Calculated properties

crystal & system & theory & remark & result \\
\hline
reaction Ru(EtCp)(dmpd)* + O* → Ru(EtCp)* + CH3C(CH2)CHC(CH3)CH2O* on Ru(0001) precovered with 5.0 O per nm² & 1.59 nm² cell, dmpd: 2,4-dimethylpentadienyl & harmonic transition-state theory on optB88-vdW//rev-vdW-DF2 & the same calculation in rev-vdW-DF2 missed its lab check on clean surfaces' barriers; the path may rise further; only an estimate, as no saddle converged; may be too fast, as any rise to the separated fragments isn't counted & log10 of the forward rate constant in s⁻¹ (200 °C, per site at unit coverages) -15.8; log10 of the forward rate constant in s⁻¹ (300 °C, per site at unit coverages) -10.8; log10 of the forward rate constant in s⁻¹ (400 °C, per site at unit coverages) -7.2 \\
the reaction Ir(EtCp)(cod)* → Ir(EtCp)* + cod* on Ir(111) precovered with 5.6 NH per nm² & 1.61 nm² cell, cod: 1,5-cyclooctadiene & harmonic transition-state theory on rev-vdW-DF2 & this method missed its lab check on clean surfaces' barriers; the layer has a lower arrangement that the search missed; the search may have missed a lower arrangement of the layer; the path may rise further; only an estimate, as no saddle converged; may be too fast, as any rise to the separated fragments isn't counted; DFT didn't follow the whole path & log10 of the forward rate constant in s⁻¹ (200 °C) -11.6; log10 of the forward rate constant in s⁻¹ (300 °C) -7.1; log10 of the forward rate constant in s⁻¹ (400 °C) -4.0; log10 of the reaction probability per collision from the gas (300 °C, if the layer doesn't block it) -16.2 \\
the reaction CH2C* → CH2* + C* on Rh(100) & - & harmonic transition-state theory on r²SCAN+rVV10//rev-vdW-DF2 & the same calculation in rev-vdW-DF2 missed its lab check on barriers; further bonds break past the saddle & log10 of the forward rate constant in s⁻¹ (200 °C) 2.1; log10 of the forward rate constant in s⁻¹ (300 °C) 4.0; log10 of the forward rate constant in s⁻¹ (400 °C) 5.4; log10 of the backward rate constant in s⁻¹ (300 °C, per site at unit coverages) -0.7 \\